According to BEEF-vdW, CMoZr2 (P-6m2) has a density of states N(E) averaged over approximately EF ± 0.2 eV of 1.030 states/eV per atom.
At the optB88-vdW level, CHf3N2Ti (I4mm) shows a density of states N(E) averaged over approximately EF ± 0.2 eV of 0.516 states/eV per atom.
At the WC level, TaZnAl (P4/nmm) (on the lattice of TaAuAl) shows a density of states N(E) averaged over approximately EF ± 0.2 eV of 0.494 states/eV per atom.
According to rVV10, ordered Sc2P0.5As0.5Bi (P2/m) (at 1.5 GPa) has a density of states N(E) averaged over approximately EF ± 0.2 eV of 0.359 states/eV per atom.
At the HSE06 hybrid DFT level, Cu2MgSc (Fm-3m) shows a density of states N(E) averaged over approximately EF ± 0.2 eV of 0.526 states/eV per atom and an average Fermi velocity of 6.405 10⁵ m/s.
According to DFT (PBEsol), Al4Ge2LaNi (R-3m) (-1% biaxial strain in the (0001) plane) has a density of states N(E) averaged over approximately EF ± 0.2 eV of 0.229 states/eV per atom, a strain energy of 2.210 meV atom⁻¹ and a half-trace of the in-plane stress tensor (compression negative) of -1.929 GPa.
According to rVV10, HfPbSe3Te (P3m1) (+0.8% biaxial strain in the (0001) plane) has a density of states N(E) averaged over approximately EF ± 0.2 eV of 0.314 states/eV per atom, a strain energy of 0.899 meV atom⁻¹ and a half-trace of the in-plane stress tensor (compression negative) of 0.649 GPa.
According to DFT (PBEsol), AuB (P-3m1) has a density of states N(E) averaged over approximately EF ± 0.2 eV of 0.367 states/eV per atom and an average Fermi velocity of 7.323 10⁵ m/s.
At the HSE03+SOC level, AlGa2Ti (I-4m2) shows a density of states N(E) averaged over approximately EF ± 0.2 eV of 0.315 states/eV per atom and an average Fermi velocity of 6.501 10⁵ m/s.
According to DFT-LDA, AgAlHfPd (F-43m) (at 10 GPa) has a density of states N(E) averaged over approximately EF ± 0.2 eV of 0.369 states/eV per atom and an average Fermi velocity of 5.333 10⁵ m/s.
According to DFT-LDA, TiPt2Cu (I4/mmm) has a density of states N(E) averaged over approximately EF ± 0.2 eV of 0.420 states/eV per atom and an average Fermi velocity of 5.098 10⁵ m/s.
According to HSE06 hybrid DFT, HfNbV4 (F-43m) has a density of states N(E) averaged over approximately EF ± 0.2 eV of 1.566 states/eV per atom.
According to HSE12s, AlNb2V3 (R-3m) (+2.4% biaxial strain in the (11-20) plane) has a density of states N(E) averaged over approximately EF ± 0.2 eV of 0.808 states/eV per atom, a strain energy of 11.56 meV atom⁻¹ and a half-trace of the in-plane stress tensor (compression negative) of 4.900 GPa.
At the DFT (PBEsol) level, CuMg2Sc2 (I4/mmm) (-1.5% uniaxial strain along [100]) shows a density of states N(E) averaged over approximately EF ± 0.2 eV of 0.904 states/eV per atom.
At the rev-vdW-DF2 level, AuCu2PdPt (Cm) (at 10 GPa) shows a density of states N(E) averaged over approximately EF ± 0.2 eV of 0.424 states/eV per atom.
According to r2SCAN meta-GGA, Mg2Pt (I4/mcm) (remark: doubtful) has a density of states N(E) averaged over approximately EF ± 0.2 eV of 0.209 states/eV per atom.